{"compound": "β-Si3N4(0001) with 6.0 NH2/nm² and 6.0 NH/nm²", "system": "band of the antisymmetric N-H stretch of weakly hydrogen-bonded NH2 bonded to Si (one mode per cell) at the reacting site after the step N-H* + Hf(NMe2)4 → N-Hf(NMe2)3* + HNMe2, in-plane cell area of 1.5 nm²", "method": "r2SCAN+rVV10", "remark": "not checked against measurements; the product may have lower forms", "infrared intensity (per cell, field normal to the surface) [km/mol]": 0.6}
{"compound": "H/Si0.5Ge0.5(100)-(2×1) at a coverage of one H on each dimer atom", "system": "etch step (*Ge)2(*SiH)Ge• + SF4(g) → (*Ge)2(*SiH)GeF + SF3(g) (the dangling bond taking F from SF4), simulation cell of 1.22 nm²", "method": "r2SCAN+rVV10", "remark": "not checked against measurements; one random arrangement of the alloy", "adsorption energy before reaction (negative if bound) [eV]": -0.52, "reaction energy (from the separated reactants to the adsorbed products, before desorption) [eV]": -1.17}